Within GGA-PBEsol, Zn4SiGe3O12 in #8 (remark: doubtful) is found to have a hole effective mass (harmonic mean over directions) of 1.961 m0.
Cd4HgSeTe4 in #8 was studied in r²SCAN+SOC, where its hole effective mass (harmonic mean over directions) equals 0.115 m0.